Computed values

According to r2SCAN+rVV10, Co_2 on α-cristobalite SiO₂(101) with 4.9 F/nm² (prior to any reaction with the substrate) (remark: this method missed its lab check; the flat form isn't level) has an energy of the heaped or upright form less the flat-lying form of 0.31 eV.